First-principles data

crystal  space group  method  bulk modulus K [GPa]  experimental value
monoclinic Nb$_3$O$_8$Ti  No. 10  MACE-MPA-0 (machine-learned potential)  217  -
monoclinic GaN$_6$Sc$_5$  No. 10  SevenNet-l3i5+D3(BJ) (machine-learned potential)  210  -
tetragonal C$_2$VZr  No. 123  PET-OMat-S (machine-learned potential)  237  -
Pt  -  PET-OMAD-S (machine-learned potential)  264  bulk modulus = 278.3 GPa (300 K)